Simulation summary

| Compound | Space group | Case | Functional | Remark | Result |
|---|---|---|---|---|---|
| dissociation of adsorbed MoOI<sub>4</sub> into MoOI<sub>3</sub>* and I* on Si-terminated t-MoSi<sub>2</sub>(112) (tetragonal) | - | - | harmonic transition-state theory on r2SCAN+rVV10//rev-vdW-DF2 | the same calculation in rev-vdW-DF2 missed its lab check on barriers; the surface itself rearranges | log10 of the forward rate coefficient in s⁻¹ at 200 °C 10.5; log10 of the forward rate coefficient in s⁻¹ at 300 °C 10.8; log10 of the forward rate coefficient in s⁻¹ at 400 °C 11.0 |
| reaction of adsorbed hfac with adsorbed H<sub>2</sub>O to give adsorbed Hhfac and adsorbed OH on Ru(0001) | - | Hhfac: hexafluoroacetylacetone (enol), hfac: hexafluoroacetylacetonate | harmonic transition-state theory on r2SCAN+rVV10//rev-vdW-DF2 | the same calculation in rev-vdW-DF2 missed its lab check on barriers; a lower minimum lies just before the saddle | log10 of the forward rate constant in site⁻¹ s⁻¹ at 200 °C and unit coverages 10.7; log10 of the forward rate constant in site⁻¹ s⁻¹ at 300 °C and unit coverages 10.8; log10 of the forward rate constant in site⁻¹ s⁻¹ at 400 °C and unit coverages 10.9 |
| amorphous SiO2 with 4.1 OH per nm² | - | reaction O-H* + Ru(PhEt)(Et-chd) → O-Ru(PhEt)(Et-chd·H)* (Ru(PhEt)(Et-chd) = (1-ethyl-1,4-cyclohexadiene)(ethylbenzene)ruthenium) at a full inhibitor layer of trimethoxy(propyl)silane (bound by Si(nPr)(OMe)3 + H* → SiC5H13O2* + CH4O; 2.8 per nm²), 1.45 nm² cell, gas at 10 Pa | transition-state theory on r2SCAN+rVV10 | not checked against measurements; a structure isn't fully relaxed; crowded by its periodic images; from a constrained structure, not a true saddle; one patch of a glass that a learned potential made; the final products' energy is unknown; the slab has a lower form; with estimated vibrations | log10 of the net rate per site in s⁻¹ at 150 °C, ignoring competing reactions -68.2; log10 of the net rate per site in s⁻¹ at 250 °C, ignoring competing reactions -55.6; log10 of the net rate per site in s⁻¹ at 350 °C, ignoring competing reactions -47.0 |
| silicon carbide | F-43m | Ti solute atom at an Si lattice site, coherent TB on (111),, ortho-twin, in the 0 charge state | DFT-r2SCAN | not checked against measurements | segregation energy at the site closest to the fault plane (negative = bound) 0.014 eV; minimum segregation energy among sites near the fault, negative if attractive -0.080 eV; change in fault energy per 1% of sites, estimated for a dilute random solid solution -0.6 mJ/m² |